crystal & system & method & remark & ionization potential [eV] \\
\hline
ZrTe$_{2}$I$_{2}$ & two-dimensional structure & BLYP & - & 5.14 \\
TiSnS$_{4}$ & two-dimensional structure, isotropic in-plane strain of +1.5% & DFT-PBE & - & 6.54 \\
AsP & two-dimensional structure, isotropic in-plane strain of -1.5% & PBE+D3 & - & 4.31 \\
ordered GeS$_{0.5}$Se$_{0.5}$ & two-dimensional structure & DFT-PBE & - & 4.69 \\
phosphorus & two-dimensional structure, isotropic in-plane strain of -1.6% & revPBE & - & 4.99 \\
Bi2SSeTe & two-dimensional crystal & DFT-r2SCAN & doubtful & 6.20 \\
gallium(II) sulfide & two-dimensional structure & DFT-HSE06 & - & 6.82 \\
GeSb$_{2}$Se$_{2}$Te$_{2}$ & two-dimensional structure & DFT-PBE & doubtful & 5.83 \\